Simulation summary

| Crystal | Space group | Case | lab value | Theory | Remark | Result |
|---|---|---|---|---|---|---|
| La$_{8}$As$_{4}$PSe$_{3}$ | R$\bar{3}$m | neutral As-site vacancy (site 1 of 2), 32-atom cell | - | SCAN+rVV10 | - | mean density of states in a window of roughly ±0.4 eV centred on E$_{F}$ 0.448 states/eV per atom |
| Al$_{2}$GaAs$_{3}$ | Pmn2$_{1}$ | (100) face, 6.0 Å film | - | HSE06 hybrid DFT | - | nearest-neighbor distance averaged over all atoms 2.442 angstrom; film thickness (nucleus to nucleus) 4.482 angstrom; separation of the closest pair of atoms 2.424 angstrom |
| Gd4Sb3 | I-43d | - | - | DFT-LDA | - | mean density of states in a window of roughly ±0.4 eV centred on E$_{F}$ 2.986 states/eV per atom; spin polarization near the Fermi level -73.02 %; largest atomic spin magnetic moment 7.003 μB |
| NiSr$_{2}$Ge | R3m | - | - | r2SCAN meta-GGA | - | cell length a 4.222 angstrom; lattice parameter c 24.62 angstrom |
| TaTiO$_{4}$ | P2/c | (010) face, 11.3 Å film | - | r2SCAN meta-GGA | - | CBM depth below vacuum 4.14 eV |
| C14 Fe$_{2}$Hf | P6$_{3}$/mmc | - | Fe2Hf (MgCu2 type, Fd-3m): saturation moment per atom 0.973 μB | GGA-PBEsol | - | magnetization M 0.92 μB/atom |
| Ni$_{2}$VSi$_{3}$ | R3m | - | - | r2SCAN+SOC | - | mean density of states in a window of roughly ±0.4 eV centred on E$_{F}$ 0.503 states/eV per atom |
| TaMo5 | P-3m1 | (11-20) surface, 4.5 Å film | - | r2SCAN meta-GGA | - | mean density of states in a window of roughly ±0.2 eV centred on E$_{F}$ 1.139 states/eV per atom |
| OsBa$_{2}$HO$_{6}$ | Cm | neutral O-site vacancy (site 5 of 5), 30-atom cell | - | HSEsol | not the ground state; doubtful | computed max. energy gap near E$_{F}$ 0.361 eV |
| FeB-type ZrGe | - | - | - | r2SCAN+SOC | - | mean density of states in a window of roughly ±0.2 eV centred on E$_{F}$ 0.222 states/eV per atom |
| Mn2Rh3Ge | - | (010) film, about 13 Å thick (on the ordered crystal's own axes), with Cr for the outermost Mn | - | GGA-PBEsol | - | nearest-neighbor distance averaged over all atoms 2.532 angstrom; thickness d from the bottommost to the topmost atom 10.79 angstrom; separation between a replacement atom and the closest atom in the rest of the thin film 2.638 angstrom |
| Tl2ReCl6 | Fm-3m | Pb substituting for Tl, 1 in 8 | - | r2SCAN meta-GGA | not the ground state | cell length a 9.819 angstrom |
| Hg$_{8}$SeTe$_{7}$ | P$\bar{4}$2m | Sb-on-Te substitution (site 2 of 4), 1 in 14 | - | DFT-LDA | doubtful: it includes the strain energy of another functional's geometry | substitution energy 0.71 eV |
| In2Ga2S5Se | C2 | - | - | GGA-PBEsol | - | G$_{H}$ 24.45 GPa; Hill Young's modulus E$_{H}$ 66.66 GPa; Poisson's ratio ν$_{H}$ in the Hill approximation 0.363; aggregate compressional wave velocity V$_{P}$ 4.803 km/s; polycrystalline shear wave velocity 2.227 km/s; Debye temperature from elastic constants 272.9 K |
| Sc2RuPd | P4/mmm | (110) surface, 6.8 Å film | - | r2SCAN+SOC | - | work function 4.07 eV |
| MgPbBr4 | P2/m | sheet, 2 layers | - | rVV10 | - | hole conductivity effective mass (directional harmonic mean) 0.872 mₑ |
| Zn$_{2}$CuAu | Pmmn | Co-on-Cu substitution, 1 in 8 | - | r2SCAN meta-GGA | - | mean density of states in a window of roughly ±0.4 eV centred on E$_{F}$ 0.265 states/eV per atom; spin polarization near the Fermi level -4.40 %; cell spin magnetic moment 1.713 μB; largest atomic spin magnetic moment 1.764 μB |
| SnPbS$_{2}$ | P$\bar{3}$m1 | - | - | HISS | - | computed minimum direct band gap 0.312 eV |
| CaB$_{2}$S$_{4}$ | Cc | neutral Ca-site vacancy, 42-atom cell | - | GGA-PBEsol | - | computed max. energy gap near E$_{F}$ 2.411 eV; computed E$_{gap}$ (HOMO-LUMO) 0.000 eV |
| Ru$_{6}$Mo | - | (001) thin film, about 12 Å thick ({210} on the underlying cubic axes), with Ni for the outermost Ru | - | N12 | - | work function 4.18 eV |
| Cu$_{2}$Ge | P4/nmm | (100) face, 9.2 Å film | - | HSE06 hybrid DFT | doubtful: it includes the strain energy of another functional's geometry | surface energy σ 1.14 J m-2 |
| Hg$_{2}$ZnCd$_{3}$O$_{6}$ | C2/m | - | - | M06-SX | - | computed band gap 2.12 eV |
| Hf2NbMn8Al | P3m1 | Zr substituting for Hf (next to 3 Al, 12 Mn and 1 Nb), 1 in 6 | - | GGA-PBEsol | - | mean density of states in a window of roughly ±0.4 eV centred on E$_{F}$ 1.226 states/eV per atom; spin polarization near the Fermi level 2.69 %; cell spin magnetic moment 2.243 μB; largest atomic spin magnetic moment 0.512 μB |
| V4AuAsN2 | P-6m2 | - | - | WC | - | mean density of states in a window of roughly ±0.2 eV centred on E$_{F}$ 0.774 states/eV per atom |
| Al$_{2}$Ag$_{2}$La | Cmme | Au-on-Ag substitution (4-fold site), 1 in 12 | - | TASK | - | mean density of states in a window of roughly ±0.4 eV centred on E$_{F}$ 0.464 states/eV per atom |
| Cu2SiO3 | Cmc21 | - | - | HSE06 hybrid DFT | - | volume per atom 12.7 Å3/atom |
| Ti2BiSb | P21 | - | - | HSE06 hybrid DFT | - | mean density of states in a window of roughly ±0.4 eV centred on E$_{F}$ 0.452 states/eV per atom; excess enthalpy over a mechanical mixture of P213 TiBi and P213 TiSb 6.889 meV atom⁻¹ |
| Li4BaBi2 | R-3m | - | - | HSE06 hybrid DFT | - | cell length a 4.851 angstrom; lattice parameter c 26.69 angstrom; mass per unit volume 5.340 g/cc; nearest-neighbor distance averaged over all atoms 2.958 angstrom; separation of the closest pair of atoms 2.823 angstrom |
| DyPtSb | F-43m | - | - | HSE06 hybrid DFT | - | mean density of states in a window of roughly ±0.2 eV centred on E$_{F}$ 2.195 states/eV per atom; spin polarization near the Fermi level -99.99 %; largest atomic spin magnetic moment 5.018 μB |
| Sn$_{2}$TeSeO$_{10}$ | C2 | - | - | HSE06 hybrid DFT | - | optical transition energy (median) 10.61 eV; excess enthalpy over a mechanical mixture of C2/c SnSeO$_{5}$ and C2/c SnTeO$_{5}$ 7.037 meV atom⁻¹ |
| Pt$_{3}$TiCa$_{2}$Si$_{4}$ | P$\bar{4}$m2 | neutral Si interstitial, 30-atom cell, from the pure elements | - | HSE06 hybrid DFT | doubtful: it includes the strain energy of another functional's geometry | defect formation energy 1.67 eV |
| La6SbTe3S2 | C2/m | (010) surface, 19.6 Å film | - | WC | - | computed band gap 0.00 eV |